Simulation summary

| Formula | System | Functional | Remark | ²⁹Si a_iso [MHz] | Axial component b of the ²⁹Si hyperfine tensor (A∥ = a + 2b) [MHz] |
|---|---|---|---|---|---|
| diamond cubic silicon | S at a substitutional site (SSi), charge +1, spin 1/2, about C3v symmetry, nucleus: Si with 4 Si at 2.35 to 2.37 Å, 3.76 Å from the atom with the most spin, mean of 6 alike | HSE06 hybrid DFT | the isotropic part lacks core polarization | -9.63 | -0.59 |